Calculated properties

- LiAlI4 (I-4): DFT-HSE06 theoretical E_g 4.83 eV
- rhombohedral TiP (R3m): DFT-PBEsol theoretical E_g 0.00 eV